Calculated properties

Si (space group Fd-3m), interstitial La at the 90° Shockley partial, Burgers vector 1/6⟨112⟩, line along ⟨110⟩, glide plane (111), core structure: glide set, with the double-period reconstruction, one defect per 15.4 Å of line | dielectric-dependent r2SCAN hybrid on r2SCAN geometries (remark: the same calculation in r2SCAN missed its lab check) | binding energy to the dislocation in charge state +1 (positive = attractive): 2.94 eV